Computed values

Within r2SCAN+rVV10, monoclinic ordered Sn0.5Si0.5Ge4C (No. 8) (+1.6% equibiaxial strain in (010), other strain components zero) is found to have a calculated band-gap energy of 0.00 eV.